Task: estimate the GGA-PBEsol result for Ni4SiGe3 in No. 6.
Answer: d_min(Si–first shell) 2.262 Å and longest Si–neighbour distance in the first coordination sphere 2.429 Å